Simulation summary

According to DD-PBE0 on HSE06 geometries, the fluorine–hydrogen complex (F(O)–H(i)) in HZO (Pc) (polar orthorhombic phase, Hf and Zr in alternate (001) planes, charge +1, spin 1/2, on the O site with 1 Hf and 2 Zr at a mean 2.11 Å, about C1 symmetry) (remark: this charge is never the stable one) has a total fluorine spin population of 0.02 electrons, a total hydrogen spin population of 0.00 electrons, a total hafnium spin population of 0.14 electrons, a total oxygen spin population of 0.29 electrons and a total zirconium spin population of 0.56 electrons.

According to PBEsol on HSE06 geometries, a fluorine interstitial (F(i)) in wurtzite gallium nitride (P63mc) (charge 0, spin 1/2, about Cs symmetry) (remark: this charge is never the stable one) has a total fluorine spin population of 0.09 electrons, a total gallium spin population of 0.01 electrons and a total nitrogen spin population of 0.90 electrons.